Computed values

Task: estimate the RPBE//rev-vdW-DF2 result for the reaction cyclo[C(C)CCHC(CC)CHCH]* → CCHC(CC)CHCHCC* on Ru(0001) precovered with 9.8 O per nm² (1.02 nm² cell) (remark: not checked against measurements; the layer rearranges into a higher form than its reference, and a lower one may exist; an adsorbed state may be short-lived).
Answer: reaction energy for separately adsorbed reactants and products 0.31 eV

Task: estimate the RPBE//rev-vdW-DF2 result for decomposition of adsorbed CCHCH₂CCCHCHC to adsorbed CCH₂CHC and adsorbed CCHCHC on the Ir(111) surface (remark: not checked against measurements).
Answer: reaction energy for separately adsorbed reactants and products 0.07 eV

Task: estimate the PBE0-D3(BJ) on r2SCAN+rVV10 geometries result for the reaction Ga-O + H2O → Ga-OH + H-O of one molecule with one Ga-O bond in Ga₂O₃ in the amorphous state (one bond selected for low E_product, r = 1.79 Å, θ(Ga–O–Ga) = 103°, nearest neighbors of attacked Ga: 4 O, of leaving O: 2 Ga) (remark: the same calculation in r2SCAN+rVV10 missed its lab check on reaction energies; a learned potential made the glass; other bonds change too; the search is unsure in glasses with a metal; the attacked bond doesn't fully break).
Answer: reaction energy relative to the gas-phase molecule and the pristine glass (negative = exothermic) -1.13 eV

Q: What does r2SCAN+rVV10 give for the etch step (*Si)GeCl3 → *SiCl + GeCl2(g) (GeCl2 leaving) on hydrogen-terminated silicon (111) with one Si-H bond per top-layer atom (A_cell = 1.15 nm²) (remark: not checked against measurements)?
A: The reaction energy (to the adsorbed products, before desorption) is 0.45 eV.

Task: estimate the ωB97M-V//r2SCAN+rVV10 result for the reaction O-H* + (O)2AlEt* → (O)3Al* + C2H6 (later ligand exchange; following O-H* + AlEt3 → O-AlEt2* + C2H6 and then O-H* + O-AlEt2* → (O)2AlEt* + C2H6; the grafted Al is bonded to two O of the surface) on amorphous SiO2 with 4.1 OH per nm² (1.45 nm² cell) (remark: not checked against measurements; may be largely strain; one patch of a glass that a learned potential made).
Answer: overall reaction energy, products separated 0.92 eV

Q: What does r2SCAN+rVV10//rev-vdW-DF2 give for the NH(a) → H(a) + N(a) dissociation step on the Mo(110) facet (remark: not checked against measurements)?
A: The reaction energy for separately adsorbed reactants and products is -0.25 eV.

Q: What does r2SCAN on r2SCAN+rVV10 geometries give for the reaction Si-C + NH3 → Si-NH2 + H-C of one molecule with one Si-C bond in amorphous SiBCN with 8 at.% H (Si₂₈B₂₄N₅₄C₈H₁₀ model) (site selected as typical, Si–C distance 1.81 Å, first shell of 2 N and 2 C for the attacked Si, 2 B and 2 Si for the leaving C, Si–C–neighbor angles 81°, 104°, 132°) (remark: the same calculation in r2SCAN+rVV10 missed its lab check on reaction energies; the glass is a bond-switching model; other bonds change too; this glass's gap and easiest reactions may be those of defects; the attacked bond doesn't fully break)?
A: The reaction energy relative to the gas-phase molecule and the pristine glass (negative = exothermic) is 3.16 eV.

Q: What does r2SCAN+rVV10//rev-vdW-DF2 give for the reaction C₂H₆(a) → C₂H₅(a) + H(a) on δ-Ni₂Si(100), Ni termination, b < a < c axis convention (remark: not checked against measurements)?
A: The reaction energy for separately adsorbed reactants and products is 0.23 eV.

Task: estimate the r2SCAN+rVV10//rev-vdW-DF2 result for the elementary step Al(CH₃)F* + * → Al(CH₃)* + F* on Rh(111) (remark: this method puts whole depositions too far uphill; the slab's lower magnetic state isn't used).
Answer: reaction energy for separately adsorbed reactants and products 1.36 eV

Task: estimate the r2SCAN+rVV10 result for the reaction RuO4 → RuO3* + O* at a full inhibitor layer of pyrrole (bound by pyrrole → C4H4N* + ½ H2; 3.9 per nm²), less one molecule per cell, on clean TiN(100) (in-plane cell area 1.78 nm²) (remark: not checked against measurements; other bonds change too; the inhibitors move aside, over an unknown barrier).
Answer: final-state energy with products adsorbed, relative to reactants at infinite separation -7.90 eV

Task: estimate the rev-vdW-DF2 result for the reaction of adsorbed H₂ with adsorbed I to give adsorbed HI and adsorbed H on the Si-terminated (112) surface of tetragonal MoSi₂ (remark: not checked against measurements).
Answer: reaction energy for separately adsorbed reactants and products 0.80 eV

Task: estimate the HSE06-D3(BJ)//r2SCAN+rVV10 result for the reaction O-[C5H13O2Si]* + MoO2Cl2 → O-MoO2Cl* + [C5H13O2Si]Cl at a full inhibitor layer of trimethoxy(propyl)silane (bound by Si(nPr)(OMe)3 + H* → SiC5H13O2* + CH4O; 1.6 per nm²), less one molecule per cell, on OH-terminated amorphous Ta₂O₅ (4.7 OH nm⁻²) (in-plane cell area 1.27 nm²) (remark: not checked against measurements; one patch of a glass that a learned potential made; the slab has a lower form).
Answer: final-state energy with products adsorbed, relative to reactants at infinite separation -0.31 eV

Q: What does r2SCAN+rVV10 give for the reaction O-[C4H12NSi]* + Hf(NMe2)4 → O-Hf(NMe2)3* + [C4H12NSi]NMe2 (Hf(NMe2)4 = tetrakis(dimethylamido)hafnium) at a full inhibitor layer of bis(dimethylamino)dimethylsilane (bound by SiMe2(NMe2)2 + H* → SiC4H12N* + C2H7N; 1.7 per nm²), less one molecule per cell, on OH-terminated amorphous HfO₂ (6.7 OH nm⁻²) (in-plane cell area 1.19 nm²) (remark: not checked against measurements; one patch of a glass that a learned potential made; other bonds change too)?
A: The final-state energy with products adsorbed, relative to reactants at infinite separation is -1.47 eV.

Task: estimate the RPBE//rev-vdW-DF2 result for *CH₂C + *O → *CHC + *OH on W(110) (remark: not checked against measurements).
Answer: reaction energy for separately adsorbed reactants and products 0.20 eV

Task: estimate the optB88-vdW//rev-vdW-DF2 result for the reaction ScCl2* → ScCl* + Cl* on Al/Sc-terminated Al3Sc(111) (remark: this method puts whole depositions too far uphill).
Answer: reaction energy for separately adsorbed reactants and products 0.89 eV

Q: What does rev-vdW-DF2 give for the reaction acac* + N2H4* → Hacac* + NH2NH* on Cu(111) (Hacac: acetylacetone (enol), acac: acetylacetonate) (remark: not checked against measurements)?
A: The reaction energy for separately adsorbed reactants and products is -0.03 eV.

Task: estimate the RPBE//rev-vdW-DF2 result for the reaction Mo((CH3)3CN)2(HN(CH3)2)(N(CH3)2)N* → Mo((CH3)3CN)2(N(CH3)2)N* + HN(CH3)2* on Mo/N-terminated β-Mo2N(001) (remark: this method puts whole depositions too far uphill; the program warned about an electronic state).
Answer: reaction energy for separately adsorbed reactants and products -1.66 eV

Task: estimate the rev-vdW-DF2//r2SCAN+rVV10 result for the reaction As (adatom) + P (top layer) → As (top layer) + P (adatom) (an adatom's exchange into the top layer) on clean (110)-oriented GaP surface (in-plane supercell area 1.25 nm²) (remark: not checked against measurements).
Answer: reaction energy 0.43 eV

Task: estimate the rev-vdW-DF2 result for SiCl₂OC(CH₃)(CHC(CH₃)(O))* → acac* + SiCl₂* on Ni/Si-terminated NiSi(111) (acac: acetylacetonate) (remark: not checked against measurements; the surface itself rearranges).
Answer: reaction energy for separately adsorbed reactants and products 0.16 eV

Q: What does PBE0-D3(BJ) on r2SCAN+rVV10 geometries give for the reaction Zr-O + H2O → Zr-OH + H-O of one molecule with one Zr-O bond in ZrO₂ in the amorphous state (one representative bond, d(Zr–O) = 2.02 Å, forming ∠Zr–O–Zr = 107° and 145°, attacked Zr bound to 7 O, leaving O to 3 Zr) (remark: the same calculation in r2SCAN+rVV10 missed its lab check on reaction energies; a learned potential made the glass; other bonds change too; the search is unsure in glasses with a metal; the attacked bond doesn't fully break)?
A: The reaction energy relative to the gas-phase molecule and the pristine glass (negative = exothermic) is 0.30 eV.